Within ωB97M-V//ωB97X-D3(BJ), the gas-phase dissociative ionization e⁻ + SiF(NH3) → SiF + NH3⁺ + 2 e⁻ (remark: not checked against measurements) is found to have a thermochemical threshold energy at 0 K of 10.86 eV.